Simulation summary

Q: What does RPBE-D3(0) on r2SCAN+rVV10 geometries give for one S atom on free-standing h-BN monolayer with a four-atom pore (one N plus its three neighbours removed) lined by 6 substitutional O (remark: r2SCAN+rVV10 missed the one such barrier measured; a lower path may be missing; partly strain, at r2SCAN+rVV10's lattice constant)?
A: The transition-state energy E_TS for penetration (isolated-atom reference) is 1.11 eV and the TS energy for passing through the layer relative to the pristine-layer adatom is 1.83 eV.

Task: estimate the RPBE on r2SCAN+rVV10 geometries result for one Ti atom on a free-standing pristine MoSe2 monolayer with the trigonal prismatic 1H structure (remark: the same calculation in r2SCAN+rVV10 missed its lab check; the saddle is unconfirmed; the highest hop lies on one face, not in the crossing).
Answer: relative energy of the permeation transition state (reference: isolated atom) -1.31 eV

Q: What does RPBE-D3(0) on r2SCAN+rVV10 geometries give for one Cl atom on free-standing graphene with a divacancy whose 4 rim atoms are replaced by N and O in turn (remark: r2SCAN+rVV10 missed the one such barrier measured; bonds of the sheet break open; partly strain, at r2SCAN+rVV10's lattice constant)?
A: The transition-state energy E_TS for penetration (isolated-atom reference) is 0.96 eV, the transition-state energy for crossing the sheet vs. ½ Cl2 is 2.26 eV and the TS energy for passing through the layer relative to the pristine-layer adatom is 1.95 eV.

Task: estimate the RPBE on r2SCAN+rVV10 geometries result for Re adatom on freestanding 1T-PtSe2 (monolayer) with an isolated Pt vacancy (remark: the same calculation in r2SCAN+rVV10 missed its lab check; the top is a crossing of two electronic states).
Answer: relative energy of the permeation transition state (reference: isolated atom) -2.77 eV

Q: What does RPBE-D3(0) on r2SCAN+rVV10 geometries give for one Se atom on free-standing monolayer 1H-WSe2 with two Se vacancies, one in each face and as close as they can be (remark: r2SCAN+rVV10 missed the one such barrier measured; bonds of the sheet break open; changing places with one of the sheet's atoms may be far easier; partly strain, at r2SCAN+rVV10's lattice constant)?
A: The transition-state energy E_TS for penetration (isolated-atom reference) is -1.83 eV and the TS energy for passing through the layer relative to the pristine-layer adatom is -0.49 eV.